* amorphous Al2O3 with 7.2 F atoms/nm², surface Al atom (bonded to F and 4 O, and to F of the adsorbate; 3.3 Å below the adsorbate-free surface's top heavy atom) beside intact adsorbed BF3, coverage = 0.90/nm2: r2SCAN on r2SCAN+rVV10 geometries (remark: one small patch, and a learned potential made the glass; the surface is metastable, as it has a lower form; a bond of the surface opens) Bader charge of Al (ground state) 2.53 e, Bader charge of Al (with the core hole, counting its charge) 3.02 e